formula; symmetry; system; method; remark; energy of formation [eV]
TaHfC2; P-6m2; neutral Hf vacancy, 32-atom cell, from the pure elements; PET-MAD-S 1.6 (machine-learned potential); -; 6.60
schiavinatoite (BNbO4); -; point defect V_{Nb}⁰, supercell size: 36 atoms, reference: pure elements; PBEsol; doubtful: it includes the strain energy of another functional's geometry; 17.28
trigonal Mg2Zn4Se3Te3; P3m1; point defect V_{Mg}⁰ (next to 3 Se and 1 Te), supercell size: 36 atoms, reference: pure elements; PBEsol; -; 4.07
rock-salt rubidium hydride; Fm-3m; point defect V_{H}⁰, 32-site supercell, μ_H at the H-rich limit; r²SCAN; -; 0.99
rutile TiO2; P42/mnm; neutral F interstitial, 24-atom cell, O-rich; PBEsol; -; 1.02
triclinic ordered Ge0.4Si0.6; P-1; point defect Cu_{i}⁰, 30-site supercell, μ_Ge at the Ge-rich limit; AM05; doubtful: it includes the strain energy of another functional's geometry; 1.75
ZnAl2S4; Fd-3m; neutral Zn vacancy, 28-atom cell, from the pure elements; PBEsol; -; 3.78
orthorhombic InLiO; Cmmm; point defect V_{O}⁰, -0.8% biaxial strain in the (110) plane of the ordered structure, 24-atom supercell, referenced to the pure elements; WC; doubtful: it includes the strain energy of another functional's geometry; 2.28
Mg3ZnO4; R-3m; neutral H interstitial, 32-atom cell, from the pure elements; WC; doubtful: it includes the strain energy of another functional's geometry; 3.12
rhombohedral Pt3NiAl4; R3; point defect V_{Ni}⁰, biaxially strained by -0.5% in the (0001) plane ({111} in cubic notation), cell of 32 atoms, elemental reference states; MACE-MPA-0 (machine-learned potential); -; 1.12
cubic aluminium fluoride; -; point defect V_{Al}⁰, 32-site supercell, μ_Al at the Al-rich limit; r²SCAN; -; 19.73
Zn2SSe; R3m; neutral S-on-Zn antisite (next to 1 S and 3 Se), 28-atom cell, from the pure elements; PBE+D3; doubtful: it includes the strain energy of another functional's geometry; 3.37
tetragonal Cu3AgBr4; P-42m; point defect V_{Ag}⁰, -2% biaxial strain in the (001) plane of the ordered structure, 32-atom supercell, referenced to the pure elements; MACE-MPA-0 (machine-learned potential); -; -0.61
tetragonal RhNiAs; P4/nmm; point defect As_{Rh}⁰, supercell size: 24 atoms, reference: pure elements; PET-OMat-S (machine-learned potential); -; 2.55
GaAl5As4Sb2; P1; neutral Sb vacancy (next to 3 Al and 1 Ga), 24-atom cell, from the pure elements; PBEsol; -; 2.87
platinum; -; point defect Pt_{i}⁰, supercell size: 27 atoms, reference: pure elements; PET-OMat-S (machine-learned potential); -; 6.89
triclinic ordered Hf0.25Zr0.75N; P-1; point defect V_{N}⁰ (next to 2 Hf and 4 Zr), supercell size: 32 atoms, reference: pure elements; MACE-MPA-0 (machine-learned potential); -; 3.14
trigonal AuAg5; P-3m1; point defect V_{Ag}⁰ (site 2 of 3), 24-site supercell, μ_Au at the Au-rich limit; SevenNet-l3i5 (machine-learned potential); -; 0.69
triclinic ordered HfPtS3.5Se0.5; P1; point defect Hf_{i}⁰, supercell size: 24 atoms, reference: pure elements; r2SCAN+rVV10; doubtful: it includes the strain energy of another functional's geometry; -2.43
orthorhombic TaNbVN3; Amm2; neutral vanadium-on-tantalum antisite, supercell size: 30 atoms, reference: pure elements; PET-OMat-S (machine-learned potential); -; 0.05
monoclinic ordered ZnSn0.5Ge0.5N2; Pc; point defect V_{N}⁰ (site 1 of 4), supercell size: 32 atoms, reference: pure elements; PET-OMat-S (machine-learned potential); -; 1.55
hexagonal VSeS; P-6m2; point defect Vac_{S}⁰ (site 1 of 2), supercell size: 36 atoms, reference: pure elements; PBE+D3(BJ); -; 2.10
trigonal ordered MoS0.25Se1.75; P3m1; point defect Se_{Mo}⁰ (site 1 of 4), supercell size: 36 atoms, reference: pure elements; r2SCAN+D3(BJ); -; 5.38
trigonal TaNb2C3; P-3m1; point defect Ta_{Nb}⁰, supercell size: 24 atoms, reference: pure elements; SevenNet-0 (machine-learned potential); -; -0.25